Compound  Case  Theory  Remark  Bader charge on the reacting O atom in the transition state [e]  Bader charge on the reacting Si atom in the transition state [e]  Bader charge on the reacting C atom in the transition state [e]  Bader charge on the reacting H atom in the transition state [e]
dried amorphous SiO2, with strained, exposed Si and 1.4 free OH per nm²  reaction Ru(EtCp)2 → RuC14H17* + H* (Ru(EtCp)2 = bis(ethylcyclopentadienyl)ruthenium) at a full inhibitor layer of (dimethylamino)trimethylsilane (bound by SiMe3(NMe2) → SiC3H9* + C2H6N*; 0.7 per nm²), 1.45 nm² cell  r²SCAN+rVV10  an unconfirmed saddle; one patch of a glass that a learned potential made; the slab has a lower form  -1.56  3.28  -0.76  0.41